α-cristobalite SiO$_2$(101) with 4.9 Q³ silanols per nm², reaction Mo(CO)6 → Mo(CO)5* + CO, 1.63 nm² supercell | r2SCAN+rVV10 (remark: this method missed its lab check on barriers) | energy barrier with respect to the adsorbed state 1.31 eV | ΔE$_{TS}$ (vs. separated reactants) 0.76 eV
O-MoOF$_3$*-bearing amorphous HfO$_2$ surface with 6.7 OH per nm², made by O-H* + MoOF$_4$ → O-MoOF$_3$* + HF, reaction MoOF3* + H2 → MoHOF2* + HF, 1.19 nm² supercell | r2SCAN+rVV10 (remark: not checked against measurements; an unconfirmed saddle; one patch of a glass that a learned potential made; the precursor's own reaction is doubtful) | energy barrier with respect to the adsorbed state 1.06 eV | ΔE$_{TS}$ (vs. separated reactants) 0.97 eV